Calculated properties

crystal & symmetry & case & method & remark & Sharvin conductance [G₀] & Sharvin conductance per unit cross section G$_{Sh}$/A [×10¹⁵ S/m²] & specific ballistic conductance (G/A) divided by its bulk value & conductivity normalised by its bulk value at the same constant τ \\
\hline
Cu & Fm-3m & unsupported Ø 1.57 nm nanowire with [110] axial orientation, made, 43 atoms per repeat, 300 K, current along the wire & RPBE on rescaled r²SCAN geometries & not checked against measurements & 28.1 & 1.06 & 0.949 & 0.882 \\